RbLiTe (P4/nmm) by AMSET without the carriers' screening of phonons (r²SCAN's bands fitted to HSE06's, with spin-orbit coupling) => μh (AMSET, 600 K) 4 cm²/Vs, (S²σ)_max for hole doping (AMSET, T = 600 K) 1.7 μW/(cm K²), Seebeck coefficient calculated with AMSET at 600 K and a hole concentration of 10¹⁹ cm⁻³ 373 μV/K, p-type zT_max at 600 K for an assumed κ_lat 0.10, hole drift mobility along the second-best axis at T = 600 K from AMSET 6 cm²/Vs, polar optical phonon scattering rate of holes in the pure crystal at 600 K 475.8 per ps
orthorhombic MgSiN2 (Pna21) by AMSET without the carriers' screening of phonons (r²SCAN's bands fitted to HSE06's, with spin-orbit coupling) => μh (AMSET, 600 K) 6 cm²/Vs, (S²σ)_max for hole doping (AMSET, T = 600 K) 6.3 μW/(cm K²), Seebeck coefficient calculated with AMSET at 600 K and a hole concentration of 10¹⁹ cm⁻³ 484 μV/K, p-type zT_max at 600 K for an assumed κ_lat 0.33, hole drift mobility along the second-best axis at T = 600 K from AMSET 4 cm²/Vs, polar optical phonon scattering rate of holes in the pure crystal at 600 K 146.0 per ps
Tl2GeS3 (P-1) by AMSET without the carriers' screening of phonons (r²SCAN's bands fitted to HSE06's, with spin-orbit coupling) => μh (AMSET, 600 K) 3 cm²/Vs, (S²σ)_max for hole doping (AMSET, T = 600 K) 4.7 μW/(cm K²), Seebeck coefficient calculated with AMSET at 600 K and a hole concentration of 10¹⁹ cm⁻³ 480 μV/K, p-type zT_max at 600 K for an assumed κ_lat 0.25, hole drift mobility along the second-best axis at T = 600 K from AMSET 3 cm²/Vs, polar optical phonon scattering rate of holes in the pure crystal at 600 K 521.4 per ps
ordered AgInTe1.5S0.5 (C2) by AMSET without the carriers' screening of phonons (r²SCAN's bands fitted to HSE06's, with spin-orbit coupling) => μh (AMSET, 600 K) 24 cm²/Vs, (S²σ)_max for hole doping (AMSET, T = 600 K) 12.2 μW/(cm K²), Seebeck coefficient calculated with AMSET at 600 K and a hole concentration of 10¹⁹ cm⁻³ 371 μV/K, p-type zT_max at 600 K for an assumed κ_lat 0.49, hole drift mobility along the second-best axis at T = 600 K from AMSET 20 cm²/Vs, polar optical phonon scattering rate of holes in the pure crystal at 600 K 101.4 per ps
Cd3Te2Se (Cc), temperature: 600, bands: hse06, carriers: holes, doping: 19 by AMSET without the carriers' screening of phonons (r²SCAN's bands fitted to HSE06's, with spin-orbit coupling) => μh (AMSET, 600 K) 18 cm²/Vs, hole drift mobility along the second-best axis at T = 600 K from AMSET 16 cm²/Vs, POP share of the total hole scattering rate at 600 K (pure crystal) 94 %, polar optical phonon scattering rate of holes in the pure crystal at 600 K 139.6 per ps, hole drift mobility μ computed using AMSET at a carrier density of 10¹⁹ cm⁻³ and 600 K 16 cm²/Vs, hole conductivity σp from AMSET (10¹⁹ holes/cm³, 600 K) 25 S/cm
AgCd2InS4 (Cm) by AMSET without the carriers' screening of phonons (r²SCAN's bands fitted to HSE06's, with spin-orbit coupling) => μh (AMSET, 600 K) 5 cm²/Vs, (S²σ)_max for hole doping (AMSET, T = 600 K) 6.0 μW/(cm K²), Seebeck coefficient calculated with AMSET at 600 K and a hole concentration of 10¹⁹ cm⁻³ 458 μV/K, p-type zT_max at 600 K for an assumed κ_lat 0.28, hole drift mobility along the second-best axis at T = 600 K from AMSET 1 cm²/Vs, polar optical phonon scattering rate of holes in the pure crystal at 600 K 304.0 per ps
M'-YTaO4 (P2/c) by AMSET without the carriers' screening of phonons (r²SCAN's bands fitted to HSE06's, with spin-orbit coupling) => μh (AMSET, 600 K) 1 cm²/Vs, (S²σ)_max for hole doping (AMSET, T = 600 K) 2.4 μW/(cm K²), Seebeck coefficient calculated with AMSET at 600 K and a hole concentration of 10¹⁹ cm⁻³ 480 μV/K, p-type zT_max at 600 K for an assumed κ_lat 0.13, hole drift mobility along the second-best axis at T = 600 K from AMSET 1 cm²/Vs, polar optical phonon scattering rate of holes in the pure crystal at 600 K 472.0 per ps
AgMg2GaS4 (Pmn21), temperature: 600, bands: hse06, carriers: holes, doping: 19 by AMSET without the carriers' screening of phonons (r²SCAN's bands fitted to HSE06's, with spin-orbit coupling) => μh (AMSET, 600 K) 1 cm²/Vs, hole drift mobility along the second-best axis at T = 600 K from AMSET 1 cm²/Vs, POP share of the total hole scattering rate at 600 K (pure crystal) 88 %, polar optical phonon scattering rate of holes in the pure crystal at 600 K 465.1 per ps, hole drift mobility μ computed using AMSET at a carrier density of 10¹⁹ cm⁻³ and 600 K 1 cm²/Vs, hole conductivity σp from AMSET (10¹⁹ holes/cm³, 600 K) 1 S/cm
Mg2ZnTe3 (Cc) by AMSET without the carriers' screening of phonons (r²SCAN's bands fitted to HSE06's, with spin-orbit coupling) => μh (AMSET, 600 K) 15 cm²/Vs, (S²σ)_max for hole doping (AMSET, T = 600 K) 9.7 μW/(cm K²), Seebeck coefficient calculated with AMSET at 600 K and a hole concentration of 10¹⁹ cm⁻³ 412 μV/K, p-type zT_max at 600 K for an assumed κ_lat 0.44, hole drift mobility along the second-best axis at T = 600 K from AMSET 14 cm²/Vs, polar optical phonon scattering rate of holes in the pure crystal at 600 K 143.0 per ps
ordered ZnSe0.75S0.25 (P-43m), temperature: 600, bands: hse06, carriers: holes, doping: 19 by AMSET without the carriers' screening of phonons (r²SCAN's bands fitted to HSE06's, with spin-orbit coupling) => μh (AMSET, 600 K) 15 cm²/Vs, hole drift mobility along the second-best axis at T = 600 K from AMSET 15 cm²/Vs, POP share of the total hole scattering rate at 600 K (pure crystal) 95 %, polar optical phonon scattering rate of holes in the pure crystal at 600 K 148.0 per ps, hole drift mobility μ computed using AMSET at a carrier density of 10¹⁹ cm⁻³ and 600 K 13 cm²/Vs, hole conductivity σp from AMSET (10¹⁹ holes/cm³, 600 K) 20 S/cm
BaSiN2 (Cmce) by AMSET without the carriers' screening of phonons (r²SCAN's bands fitted to HSE06's, with spin-orbit coupling) => μh (AMSET, 600 K) 3 cm²/Vs, (S²σ)_max for hole doping (AMSET, T = 600 K) 3.8 μW/(cm K²), Seebeck coefficient calculated with AMSET at 600 K and a hole concentration of 10¹⁹ cm⁻³ 440 μV/K, p-type zT_max at 600 K for an assumed κ_lat 0.19, hole drift mobility along the second-best axis at T = 600 K from AMSET 3 cm²/Vs, polar optical phonon scattering rate of holes in the pure crystal at 600 K 466.4 per ps
CsK2Ag3As2 (R-3m) by AMSET without the carriers' screening of phonons (r²SCAN's bands fitted to HSE06's, with spin-orbit coupling) => μh (AMSET, 600 K) 10 cm²/Vs, (S²σ)_max for hole doping (AMSET, T = 600 K) 9.3 μW/(cm K²), Seebeck coefficient calculated with AMSET at 600 K and a hole concentration of 10¹⁹ cm⁻³ 384 μV/K, p-type zT_max at 600 K for an assumed κ_lat 0.32, hole drift mobility along the second-best axis at T = 600 K from AMSET 11 cm²/Vs, polar optical phonon scattering rate of holes in the pure crystal at 600 K 220.1 per ps
La2MgNiO6 (R-3) by AMSET without the carriers' screening of phonons (r²SCAN's bands fitted to HSE06's, with spin-orbit coupling) => μh (AMSET, 600 K) 1 cm²/Vs, (S²σ)_max for hole doping (AMSET, T = 600 K) 4.4 μW/(cm K²), Seebeck coefficient calculated with AMSET at 600 K and a hole concentration of 10¹⁹ cm⁻³ 493 μV/K, p-type zT_max at 600 K for an assumed κ_lat 0.21, hole drift mobility along the second-best axis at T = 600 K from AMSET 1 cm²/Vs, polar optical phonon scattering rate of holes in the pure crystal at 600 K 455.0 per ps
Cs2Te3 (Cmc21) by AMSET without the carriers' screening of phonons (r²SCAN's bands fitted to HSE06's, with spin-orbit coupling) => μh (AMSET, 600 K) 1 cm²/Vs, (S²σ)_max for hole doping (AMSET, T = 600 K) 2.8 μW/(cm K²), Seebeck coefficient calculated with AMSET at 600 K and a hole concentration of 10¹⁹ cm⁻³ 531 μV/K, p-type zT_max at 600 K for an assumed κ_lat 0.16, hole drift mobility along the second-best axis at T = 600 K from AMSET 2 cm²/Vs, polar optical phonon scattering rate of holes in the pure crystal at 600 K 453.7 per ps
BaIn2Sb4 (Pnma), temperature: 600, bands: hse06, carriers: holes, doping: 19 by AMSET without the carriers' screening of phonons (r²SCAN's bands fitted to HSE06's, with spin-orbit coupling) => μh (AMSET, 600 K) 39 cm²/Vs, hole drift mobility along the second-best axis at T = 600 K from AMSET 37 cm²/Vs, POP share of the total hole scattering rate at 600 K (pure crystal) 99 %, polar optical phonon scattering rate of holes in the pure crystal at 600 K 80.6 per ps, hole drift mobility μ computed using AMSET at a carrier density of 10¹⁹ cm⁻³ and 600 K 33 cm²/Vs, hole conductivity σp from AMSET (10¹⁹ holes/cm³, 600 K) 53 S/cm
chalcopyrite BeSnP2 by AMSET without the carriers' screening of phonons (r²SCAN's bands fitted to HSE06's, with spin-orbit coupling) => μh (AMSET, 600 K) 95 cm²/Vs, (S²σ)_max for hole doping (AMSET, T = 600 K) 42.3 μW/(cm K²), Seebeck coefficient calculated with AMSET at 600 K and a hole concentration of 10¹⁹ cm⁻³ 389 μV/K, p-type zT_max at 600 K for an assumed κ_lat 1.07, hole drift mobility along the second-best axis at T = 600 K from AMSET 98 cm²/Vs, polar optical phonon scattering rate of holes in the pure crystal at 600 K 38.7 per ps
Sr3GeBr2 (Immm) by AMSET without the carriers' screening of phonons (r²SCAN's bands fitted to HSE06's, with spin-orbit coupling) => μh (AMSET, 600 K) 9 cm²/Vs, (S²σ)_max for hole doping (AMSET, T = 600 K) 5.3 μW/(cm K²), Seebeck coefficient calculated with AMSET at 600 K and a hole concentration of 10¹⁹ cm⁻³ 366 μV/K, p-type zT_max at 600 K for an assumed κ_lat 0.22, hole drift mobility along the second-best axis at T = 600 K from AMSET 2 cm²/Vs, polar optical phonon scattering rate of holes in the pure crystal at 600 K 332.8 per ps
CaMg2Bi2 (P-3m1) by AMSET without the carriers' screening of phonons (r²SCAN's bands fitted to HSE06's, with spin-orbit coupling) => μh (AMSET, 600 K) 68 cm²/Vs, (S²σ)_max for hole doping (AMSET, T = 600 K) 13.1 μW/(cm K²), Seebeck coefficient calculated with AMSET at 600 K and a hole concentration of 10¹⁹ cm⁻³ 276 μV/K, p-type zT_max at 600 K for an assumed κ_lat 0.47, hole drift mobility along the second-best axis at T = 600 K from AMSET 52 cm²/Vs, polar optical phonon scattering rate of holes in the pure crystal at 600 K 82.7 per ps
Ag2GeSe2S (Cmc21) by AMSET without the carriers' screening of phonons (r²SCAN's bands fitted to HSE06's, with spin-orbit coupling) => μh (AMSET, 600 K) 9 cm²/Vs, (S²σ)_max for hole doping (AMSET, T = 600 K) 6.5 μW/(cm K²), Seebeck coefficient calculated with AMSET at 600 K and a hole concentration of 10¹⁹ cm⁻³ 411 μV/K, p-type zT_max at 600 K for an assumed κ_lat 0.32, hole drift mobility along the second-best axis at T = 600 K from AMSET 7 cm²/Vs, polar optical phonon scattering rate of holes in the pure crystal at 600 K 153.5 per ps
LaTeCl (P4/nmm) by AMSET without the carriers' screening of phonons (r²SCAN's bands fitted to HSE06's, with spin-orbit coupling) => μh (AMSET, 600 K) 13 cm²/Vs, (S²σ)_max for hole doping (AMSET, T = 600 K) 6.5 μW/(cm K²), Seebeck coefficient calculated with AMSET at 600 K and a hole concentration of 10¹⁹ cm⁻³ 369 μV/K, p-type zT_max at 600 K for an assumed κ_lat 0.32, hole drift mobility along the second-best axis at T = 600 K from AMSET 16 cm²/Vs, polar optical phonon scattering rate of holes in the pure crystal at 600 K 223.6 per ps
Sc2O2S (P6_3/mmc) by AMSET without the carriers' screening of phonons (r²SCAN's bands fitted to HSE06's, with spin-orbit coupling) => μh (AMSET, 600 K) 7 cm²/Vs, (S²σ)_max for hole doping (AMSET, T = 600 K) 7.7 μW/(cm K²), Seebeck coefficient calculated with AMSET at 600 K and a hole concentration of 10¹⁹ cm⁻³ 429 μV/K, p-type zT_max at 600 K for an assumed κ_lat 0.33, hole drift mobility along the second-best axis at T = 600 K from AMSET 10 cm²/Vs, polar optical phonon scattering rate of holes in the pure crystal at 600 K 232.6 per ps
Y2TeS2 (Immm) by AMSET without the carriers' screening of phonons (r²SCAN's bands fitted to HSE06's, with spin-orbit coupling) => μh (AMSET, 600 K) 9 cm²/Vs, (S²σ)_max for hole doping (AMSET, T = 600 K) 5.3 μW/(cm K²), Seebeck coefficient calculated with AMSET at 600 K and a hole concentration of 10¹⁹ cm⁻³ 384 μV/K, p-type zT_max at 600 K for an assumed κ_lat 0.27, hole drift mobility along the second-best axis at T = 600 K from AMSET 6 cm²/Vs, polar optical phonon scattering rate of holes in the pure crystal at 600 K 280.0 per ps
ordered ZnSiSb0.5As1.5 (C2) by AMSET without the carriers' screening of phonons (r²SCAN's bands fitted to HSE06's, with spin-orbit coupling) => μh (AMSET, 600 K) 166 cm²/Vs, Seebeck coefficient calculated with AMSET at 600 K and a hole concentration of 10¹⁹ cm⁻³ 349 μV/K, hole drift mobility along the second-best axis at T = 600 K from AMSET 162 cm²/Vs, polar optical phonon scattering rate of holes in the pure crystal at 600 K 21.9 per ps, POP share of the total hole scattering rate at 600 K (pure crystal) 88 %, hole conductivity σp from AMSET (10¹⁹ holes/cm³, 600 K) 151 S/cm
CuBe2GaSe4 (I-42m) by AMSET without the carriers' screening of phonons (r²SCAN's bands fitted to HSE06's, with spin-orbit coupling) => μh (AMSET, 600 K) 29 cm²/Vs, (S²σ)_max for hole doping (AMSET, T = 600 K) 14.9 μW/(cm K²), Seebeck coefficient calculated with AMSET at 600 K and a hole concentration of 10¹⁹ cm⁻³ 388 μV/K, p-type zT_max at 600 K for an assumed κ_lat 0.54, hole drift mobility along the second-best axis at T = 600 K from AMSET 30 cm²/Vs, polar optical phonon scattering rate of holes in the pure crystal at 600 K 82.3 per ps